First-principles data

Formula & Case & Method & Remark & Result \\
\hline
Si(110), with one F on each top Si atom & etch step (*Si)(*SiF)2SiF + H2O(g) + H2O(g) → (*Si)(*SiF)2Si(OH) + HF(g) + H2O(g) (H2O replacing F, with a second H2O as the proton's relay), 1.25 nm² cell & transition-state theory on r2SCAN+rVV10 & this method missed its lab check on barriers; a higher saddle may lie on the way; the products lie above the transition state & log10 of the rate constant of crossing the barrier in s⁻¹ (from the adsorbed state, 25 °C) -2.0; log10 of the rate constant of crossing the barrier in s⁻¹ (from the adsorbed state, 250 °C) 3.9; log10 of the rate constant of crossing the barrier in s⁻¹ (from the adsorbed state, 600 °C) 7.0 \\
Si(001)-(2×1):H & reaction GeCl2(g) + H* → GeHCl2* (insertion in a surface bond) at a surface Ge atom next to Si, periodic cell with a 2.36 nm² cross section & transition-state theory on HSE06-D3(BJ)//r2SCAN+rVV10 with a ωB97M-V cluster correction & not checked against measurements & log10 of the rate constant of crossing the barrier in s⁻¹ (from the adsorbed state, 800 °C) 6.2; log10 of the rate constant of crossing the barrier in s⁻¹ (from the adsorbed state, 1000 °C) 7.2 \\